Computed values

potassium sodium manganese hydride (KNaMnH6) [F-43m]; DFT (LDA); net spin moment: 0.3 μB/atom